{"formula": "Ba₂AlTaSe₆", "sg": "No. 123", "xc": "PBE", "volume [A^3/atom]": 26.9}
{"formula": "Mg₃Hf₂O₇", "sg": "No. 36", "xc": "r2SCAN", "average electron effective mass [m_0]": 0.46}
{"formula": "ScAlN₂", "sg": "No. 123", "case": "+1.6% biaxial strain in the (110) plane", "xc": "PBEsol", "remark": "without LO-TO splitting", "highest-frequency Γ mode without LO–TO splitting [cm-1]": 597}
{"formula": "antifluorite magnesium stannide", "xc": "PBE", "formation energy per atom [eV per atom]": -0.18, "measured": "formation enthalpy -18.3 kcal/mol (298 K)"}
{"formula": "In₃P₂Sb", "sg": "No. 156", "case": "+2% biaxial strain in the (0001) plane", "xc": "PBEsol", "energy difference ΔE with respect to the unstrained lattice [meV atom⁻¹]": 7.042, "average in-plane normal stress (+ tensile, − compressive) [GPa]": 2.159}
{"formula": "Ru₂CoIrSi₈", "sg": "No. 160", "xc": "SevenNet-l3i5 (machine-learned potential)", "volume [A^3/atom]": 14.5}
{"formula": "WMoTe₄", "sg": "No. 187", "xc": "GW (G0W0 from PBEsol)", "calculated band gap E_g [eV]": 0.88}
{"formula": "InSc2BN4", "sg": "Cm", "xc": "r2SCANh", "calculated min. direct gap [eV]": 1.840}
{"formula": "NaInF₄", "sg": "No. 166", "xc": "PBE", "volume [A^3/atom]": 13.6}
{"formula": "potassium orthovanadate", "sg": "No. 121", "case": "at 4 GPa", "xc": "PBE", "calculated band gap E_g [eV]": 3.74}
{"formula": "Y₃Sc₂GaN₆", "sg": "No. 8", "xc": "PET-MAD-S 1.6 (machine-learned potential)", "compression modulus [GPa]": 160}
{"formula": "HfSnS₄", "case": "ultrathin sheet", "xc": "r2SCAN", "calculated min. direct gap [eV]": 1.361}
{"formula": "BO₂N", "case": "ultrathin sheet, -0.5% uniaxial strain in its plane, at right angles to a shortest lattice vector", "xc": "rev-vdW-DF2", "lowest ω_opt(Γ) (< 0 if imaginary) [cm-1]": 204.8}
{"formula": "Ga₅B₂N₇", "sg": "No. 160", "xc": "r2SCAN", "volume [A^3/atom]": 9.9}
{"formula": "Cd₃MgZn₂O₆", "sg": "No. 157", "case": "-0.5% uniaxial strain along [11-20]", "xc": "r2SCAN+D3(BJ)-ATM", "volume [A^3/atom]": 13.8}
{"formula": "BaSrZr2O6", "sg": "Imm2", "case": "-3% biaxial strain in the (010) plane", "xc": "revPBE", "average electron effective mass [m_0]": 0.64}
{"formula": "W₂MoSi₆", "sg": "No. 21", "xc": "PET-MAD-S 1.6 (machine-learned potential)", "remark": "without LO-TO splitting", "highest-frequency Γ mode without LO–TO splitting [cm-1]": 425}
{"formula": "InAlN2", "sg": "P3m1", "xc": "GW (G0W0 from PBE)", "calculated band gap E_g [eV]": 2.02, "measured": "Al0.5In0.5N (alloy, wurtzite, P63mc): optical gap 2.56 eV (film, sputtered on sapphire, degenerate n-type 10^20-10^21 cm-3, Burstein-Moss shifted)"}
{"formula": "Au2CuAl", "sg": "I-4m2", "xc": "PET-MAD-S 1.6 (machine-learned potential)", "compression modulus [GPa]": 138}
{"formula": "bismuth ferrite", "sg": "No. 99", "case": "-1.6% biaxial strain in the (001) plane", "xc": "vdW-DF", "magnetic moment per atom [μB per atom]": 0.00, "measured": "BiFeO3 (perovskite): saturation moment per atom 0.01 μB (in a saturating field, 5 K, weak ferromagnetism of canted antiferromagnet, epitaxial film, SQUID magnetometry)"}
{"formula": "Ga₅AlAs₅Sb", "sg": "No. 156", "xc": "GFN1-xTB (tight binding)", "Hill-averaged shear modulus G_H [GPa]": 20.12, "Hill Young's modulus E_H [GPa]": 54.07, "c11 [GPa]": 81.93, "c12 [GPa]": 56.37, "c13 [GPa]": 30.37, "c33 [GPa]": 120.5}
{"formula": "PbTiO₂Se", "sg": "No. 25", "xc": "PBE", "formation energy per atom [eV per atom]": -1.70}
{"formula": "HgAs₂O₆", "sg": "No. 162", "case": "+2.25% biaxial strain in the (0001) plane", "xc": "PBEsol", "remark": "without LO-TO splitting", "highest-frequency Γ mode without LO–TO splitting [cm-1]": 688}
{"formula": "CdSnO₂", "sg": "No. 11", "xc": "rev-vdW-DF2", "lattice parameter along the a axis [angstrom]": 5.107, "unit-cell edge length b [angstrom]": 3.550, "lattice parameter c [angstrom]": 7.791, "volumetric mass density [g/cm^3]": 6.296, "nearest-neighbor distance averaged over all atoms [angstrom]": 2.140, "lattice parameter β (conventional cell) [degrees]": 100.7}